Formula	Space group	Method	Result
AlMn3As3	Cm, #8	r2SCAN+rVV10	formation energy -0.43 eV/atom
Bi2SiTe5	P-1, #2	r2SCAN+rVV10	density 6.44 g/cm³; energy above competing phases 126 meV/atom; cohesive energy 2.90 eV/atom